First-principles data

The reaction Si-O + HF → Si-F + H-O of one molecule with one Si-O bond in low-density a-SiO2 (attack on Si bonded to 4 O, cleaving one typical 1.62 Å bond to O that bridges 2 Si at 129°) was studied in r2SCAN on r2SCAN+rVV10 geometries (remark: barely checked against measurements; the glass is a bond-switching model; probably about 0.2 eV too low, to judge by coupled cluster on molecules), where its transition-state energy (relative to the free gas and the empty glass) equals 0.99 eV and its activation barrier (from the molecule's lowest state beside the bond) equals 1.32 eV.

Within rev-vdW-DF2//r2SCAN+rVV10, the reaction [C5H7O2]* + Hf(NO3)4 → NO3* + [C5H7O2]Hf(NO3)3 at a full inhibitor layer of acetylacetone (enol) (bound by Hacac + NH2* → C5H7O2* + NH3; 3.4 per nm²) on amorphous Si3N4 with 4.3 NH2 and 4.3 NH per nm² (1.16 nm² cell) (remark: not checked against measurements; a higher saddle may lie on the way; from a constrained structure, not a true saddle; its edge-sharing tetrahedra may be unusually reactive; one patch of a glass that a learned potential made; the slab has a lower form) is found to have a transition-state energy (relative to the separated reactants) of 2.96 eV and an activation barrier (from the adsorbed state) of 4.40 eV.

Within RPBE//r2SCAN+rVV10, the reaction MoOCl4 → MoOCl3* + Cl* on disordered RuO2 layer on Ru(0001), with 3.8 OH per nm² (a model of ruthenium's native oxide) (1.57 nm² cell) (remark: r2SCAN+rVV10 missed its lab check on barriers; a lower path may exist; a structure isn't fully relaxed; its electronic state is in doubt; one patch of a glass that a learned potential made) is found to have a transition-state energy (relative to the separated reactants) of 0.60 eV.

The reaction [C4H11O3Si]* + Mo(CO)6 → [C4H11O3Si]Mo(CO)5* + CO at a full inhibitor layer of butyltrihydroxysilane (bound by Si(nBu)(OH)3 → SiC4H11O3* + ½ H2; 5.4 per nm²), less one molecule per cell, on bare W(110) (1.48 nm² cell) was studied in optB88-vdW//r2SCAN+rVV10 (remark: not checked against measurements; from a constrained structure, not a true saddle; the reference layer relaxed to a lower form; the top may be a constrained point on the way into the layer), where its transition-state energy (relative to the separated reactants) equals 2.14 eV.

Within r2SCAN+rVV10, the reaction MoCl5 → MoCl4* + Cl* at a full inhibitor layer of ethanethiol (bound by EtSH → C2H5S* + ½ H2; 5.9 per nm²), less one molecule per cell, on bare Mo(110) (1.54 nm² cell) (remark: not checked against measurements; an unconfirmed saddle; the inhibitors move aside, over an unknown barrier) is found to have a transition-state energy (relative to the separated reactants) of -3.83 eV and an activation barrier (from the adsorbed state) of 0.12 eV.

The reaction MoCl5 → MoCl4* + Cl* at a full inhibitor layer of bis(dimethylamino)dimethylsilane (bound by SiMe2(NMe2)2 + H* → SiC4H12N* + C2H7N; 2.3 per nm²), less one molecule per cell, on monoclinic ZrO2(-111), hydroxylated (4.5 bridging OH per nm²) (lateral cell area: 1.33 nm²) was studied in optB88-vdW//r2SCAN+rVV10 (remark: not checked against measurements; from a constrained structure, not a true saddle), where its transition-state energy (relative to the separated reactants) equals -2.56 eV, its activation barrier (from the adsorbed state) equals 0.80 eV and its shift of the transition-state energy by the inhibitor (inhibited less uninhibited surface, each at its best site) equals 0.16 eV.

The reaction Ru(tmm)(CO)3 → C7H5O3Ru* + H* (by C-H scission; Ru(tmm)(CO)3 = tricarbonyl(trimethylenemethane)ruthenium) at a full inhibitor layer of acetic acid (bound by AcOH → C2H3O2* + ½ H2; 7.6 per nm²), less one molecule per cell, on bare ruthenium(0001) (lateral cell area: 1.57 nm²) was studied in optB88-vdW//r2SCAN+rVV10 (remark: not checked against measurements), where its transition-state energy (relative to the separated reactants) equals 1.74 eV, its activation barrier (from the adsorbed state) equals 2.32 eV, its shift of the transition-state energy by the inhibitor (inhibited less uninhibited surface, each at its best site) equals 4.46 eV and its reaction energy (from the separated reactants to the adsorbed products) equals 1.35 eV.

The reaction RuO4 → RuO4* (between the inhibitors) at a full inhibitor layer of butanoic acid (bound by nPrCOOH → C4H7O2* + ½ H2; 6.1 per nm²) on bare copper(111) (lateral cell area: 1.48 nm²) was studied in r2SCAN+rVV10 (remark: not checked against measurements; the inhibitors move aside, over an unknown barrier; the top may be a constrained point on the way into the layer), where its transition-state energy (relative to the separated reactants) equals 0.80 eV.

The reaction Si-F + NH3 → Si-NH2 + HF of one molecule with one Si-F bond in amorphous silicon oxyfluoride (SiOF) whose F atomic fraction is 7% (represented by Si36F8O68) (averaged over 3 representative bonds) was studied in rev-vdW-DF2 on r2SCAN+rVV10 geometries (remark: barely checked against measurements; the glass is a bond-switching model; probably about 0.2 eV too low, to judge by coupled cluster on molecules), where its transition-state energy (relative to the free gas and the empty glass) equals 0.78 eV and its activation barrier (from the molecule's lowest state beside the bond) equals 1.19 eV.

The reaction O-H* + Ru(tmm)(CO)3 → O-Ru(CO)3(tmm·H)* (Ru(tmm)(CO)3 = tricarbonyl(trimethylenemethane)ruthenium) at a full inhibitor layer of acetylacetone (enol) (bound by Hacac + OH* → C5H7O2* + H2O; 3.6 per nm²), less one molecule per cell, on a-Al2O3 (7.2 OH/nm²) (lateral cell area: 1.11 nm²) was studied in rev-vdW-DF2//r2SCAN+rVV10 (remark: not checked against measurements; an unconfirmed saddle; one patch of a glass that a learned potential made; the slab has a lower form), where its transition-state energy (relative to the separated reactants) equals 1.50 eV, its activation barrier (from the adsorbed state) equals 1.86 eV and its shift of the transition-state energy by the inhibitor (inhibited less uninhibited surface, each at its best site) equals 0.80 eV.

Within optB88-vdW//r2SCAN+rVV10, the reaction MoCl5 → MoCl4* + Cl* at a full inhibitor layer of bis(dimethylamino)dimethylsilane (bound by SiMe2(NMe2)2 + H* → SiC4H12N* + C2H7N; 2.0 per nm²), less one molecule per cell, on a-TiO2 (4.1 OH/nm²) (lateral cell area: 1.46 nm²) (remark: not checked against measurements; from a constrained structure, not a true saddle; one patch of a glass that a learned potential made) is found to have a transition-state energy (relative to the separated reactants) of -1.20 eV, an activation barrier (from the adsorbed state) of 0.35 eV and a shift of the transition-state energy by the inhibitor (inhibited less uninhibited surface, each at its best site) of 0.09 eV.

The reaction [C2H3O2]* + Mo(PhEt)2 → [C2H3O2]Mo(PhEt)* + PhEt (Mo(PhEt)2 = bis(ethylbenzene)molybdenum) at a full inhibitor layer of acetic acid (bound by AcOH → C2H3O2* + ½ H2; 5.6 per nm²), less one molecule per cell, on bare TiN(100) (1.78 nm² cell) was studied in r2SCAN+rVV10 (remark: not checked against measurements; from a constrained structure, not a true saddle), where its transition-state energy (relative to the separated reactants) equals 2.38 eV and its activation barrier (from the adsorbed state) equals 3.45 eV.